crystal; symmetry; method; result; observed
Ta2NbRh; Ama2; r2SCAN meta-GGA; "elastic stiffness constant C11 456 GPa; elastic stiffness constant C12 117 GPa; elastic stiffness constant C13 117 GPa; elastic stiffness constant C22 370 GPa; elastic stiffness constant C23 203 GPa; elastic stiffness constant C33 369 GPa"; -
cobalt trifluoride; No. 140; r2SCAN+U; "Néel point 553 K; magnetic transition temperature from mean-field theory (MFT) 802 K; asymptotic Curie temperature -901 K; bandwidth of spin-wave excitations 104 meV; maximum magnon propagation speed 34 km/s"; CoF3 (rhombohedral): Néel temperature 460 K (G-type)
Zr2MnFe; P4/mmm; r2SCAN meta-GGA; "net magnetization 0.56 T; spin polarisation at the Fermi level -29 %"; -
Sr2RhAu; No. 11; r2SCAN meta-GGA; "bare intraband plasma frequency ħω_p 1.92 eV; minimum unscreened ħω_p over polarizations 1.47 eV; lowest plasmon energy 5.79 eV; total solar absorptance of an opaque surface 49 %; visible light transmission (VLT) through a 10 nm film 31 %; spectral width of the indefinite-permittivity range 0.00 eV"; -
TlInVBr6; No. 163; r2SCAN+U+rVV10; magnetic moment per atom 0.00 μB/atom; -
BaPd5Sb3; No. 63; r2SCAN meta-GGA; "Ba 5d projected DOS at the Fermi level (states/eV per Ba atom) 0.38; Pd 4d projected DOS at the Fermi level (states/eV per Pd atom) 0.29; Sb 5s projected DOS at the Fermi level (states/eV per Sb atom) 0.040; Sb 5p projected DOS at the Fermi level (states/eV per Sb atom) 0.48"; -
Ti2MoAl3; No. 65; r2SCAN meta-GGA; "L* 78; CIELAB a* (+ red, − green) 1; b* 2; chroma in the CIE L*a*b* colour space 2"; -
Zr4Fe3Al16; P4/mmm; r2SCAN meta-GGA; magnetic moment per atom 0.00 μB/atom; -
Sc5PTe5; C2/m; r2SCAN+rVV10; elastic stiffness constant C46 0.4 GPa; -
KCrSeS; No. 160; r2SCAN meta-GGA; net magnetization 0.40 T; -
Tl3Ca2HgF9; P-3m1; HSE06 hybrid DFT; "calculated Eg^dir 5.17 eV; calculated electronic band gap Eg with SOC included 5.03 eV; calculated SOC-corrected minimum direct gap 5.06 eV"; -
CuMg30MnO32; P4/mmm; r2SCAN+U; "number of electrons in occupied 3d states per Cu atom 9.3; mean energy of the filled copper 3d states measured from the valence band edge -2.67 eV; number of electrons in occupied 3d states per Mn atom 5.2; mean energy of the filled manganese 3d states measured from the valence band edge -2.55 eV; number of electrons in occupied 2p states per O atom 5.5; mean energy of the filled oxygen 2p states measured from the valence band edge -3.65 eV"; -
RbHoS2; No. 166; r2SCAN+rVV10; conduction-band effective mass 0.53 m_e; -
NaMgNpCl6; No. 163; r2SCAN+rVV10; "electron DOS effective mass 26 m_e; effective DOS Nc (T = 300 K) 3.4e+21 per cm³; separation between the lowest conduction band and the next one of the same spin 0.00 eV; separation between the spin-up and spin-down conduction band minima 0.84 eV; valence band DOS mass 23 m_e; effective density of states for holes at T = 300 K 2.9e+21 per cm³"; -
gallium triiodide; No. 14; r2SCAN + spin-orbit coupling; "SOC-induced valence-band spin splitting 0.00 meV; VB spin-splitting coefficient α 0.00 eV Å; spin-splitting energy ΔE (CB) 0.00 meV; spin-splitting coefficient αCB 0.00 eV Å"; -
ordered Ga0.75Al0.25; No. 44; r2SCAN meta-GGA; ΔEf 0.14 eV atom⁻¹; -
ordered CeOI0.75Br0.25; No. 99; r2SCAN+rVV10; "energy above the convex hull 4 meV per atom; cohesion energy 5.93 eV atom⁻¹; calculated density 6.13 g cm⁻³"; -
K4PoSe; No. 123; r2SCAN+rVV10; energy offset between the first and second valence bands 0.00 eV; -
Ti2IrAl; No. 216; r2SCAN meta-GGA; "interband ε2 at 3 eV 19; interband ε2 at 5 eV 12"; -
Ba6Au3IBr2; No. 12; r2SCAN+rVV10; "EFG Vzz (I) -0.70 ×10²¹ V/m²; (Vxx − Vyy)/Vzz at the I site 0.37; I quadrupolar coupling magnitude 11.6 MHz; highest zero-field quadrupole resonance frequency of the I nuclei 3.39 MHz; EFG Vzz (Br) 0.40 ×10²¹ V/m²; (Vxx − Vyy)/Vzz at the Br site 0.67"; -
W4Mo5; No. 139; r2SCAN meta-GGA; density of states at the Fermi level with spin-orbit coupling 0.44 per eV per atom; -
Ca2RhGa2; C2/m; r2SCAN meta-GGA; "elastic stiffness constant C11 71.4 GPa; elastic stiffness constant C12 49.4 GPa; elastic stiffness constant C13 26.8 GPa; elastic stiffness constant C22 90.7 GPa; elastic stiffness constant C23 46.1 GPa; elastic stiffness constant C33 118 GPa"; -
Ga8Al3; C2/m; r2SCAN meta-GGA; electronic DOS at the Fermi energy 0.37 per eV per atom; -
Y4RhSnGe4; No. 12; r2SCAN meta-GGA; "free-carrier plasma frequency 2.11 eV; rms Fermi velocity ⟨v_F²⟩^(1/2) 3.17 ×10⁵ m/s; ρ·λ 37.5 ×10⁻¹⁶ Ω m²; lowest Drude plasma frequency 1.66 eV; largest principal plasma frequency 2.45 eV; product of resistivity and electron mean free path along the most favourable axis 30.1 ×10⁻¹⁶ Ω m²"; -